Calculated properties

Ir<sub>3</sub>CoSi<sub>2</sub>(110) slab (Pmc2<sub>1</sub>), 10.4 Å thick film by SevenNet-l3i5 (machine-learned potential) -> E<sub>surf</sub> 2.3 J m⁻²
Sc<sub>3</sub>Pd<sub>2</sub>Zn<sub>3</sub>(10-10) slab (P-62m), 17.9 Å thick film by MACE-MPA-0 (machine-learned potential) -> E<sub>surf</sub> 1.3 J m⁻²
Mg<sub>3</sub>Sc<sub>3</sub>Pd<sub>2</sub>Au(10-10) slab (P-62m), 12.4 Å thick film by r2SCAN meta-GGA -> E<sub>surf</sub> 1.2 J m⁻²
Pb<sub>3</sub>Se<sub>2</sub>Te(11-20) slab (P-3m1), 6.6 Å thick film by GGA-PBEsol -> E<sub>surf</sub> 0.6 J m⁻²
NbRhAu (I4mm), (110) surface, 11.9 Å film by r2SCAN meta-GGA -> E<sub>surf</sub> 1.6 J m⁻²
HfFePtAl (F-43m), (110) surface, 8.7 Å film by HSE06 hybrid DFT (remark: doubtful: it includes the strain energy of another functional's geometry) -> E<sub>surf</sub> 1.3 J m⁻²
PuOs<sub>2</sub>Si<sub>2</sub>(100) slab (I4/mmm), 4.1 Å thick film by DFT-LDA (remark: doubtful: it includes the strain energy of another functional's geometry) -> E<sub>surf</sub> 2.5 J m⁻²
SnGeO4 (Pmmm), (100) surface, 7.6 Å film by DFT-LDA (remark: doubtful: it includes the strain energy of another functional's geometry) -> E<sub>surf</sub> 2.1 J m⁻²
LaRu2Si2N (I4/mmm), (100) surface, 8.1 Å film by r²SCAN+SOC -> E<sub>surf</sub> 2.0 J m⁻²
Hg<sub>4</sub>ZnSe<sub>2</sub>Te<sub>3</sub>(100) slab (Imm2), 4.4 Å thick film by r2SCAN meta-GGA -> E<sub>surf</sub> 0.1 J m⁻²
Ti4Pd4Zn (I4/mmm), (001) surface, 5.7 Å film by r²SCAN+SOC (remark: doubtful: it includes the strain energy of another functional's geometry) -> E<sub>surf</sub> 1.9 J m⁻²
GaAl<sub>3</sub>BAs<sub>5</sub>(11-20) slab (R3m), 7.8 Å thick film by HSEsol (remark: doubtful: it includes the strain energy of another functional's geometry) -> E<sub>surf</sub> 0.7 J m⁻²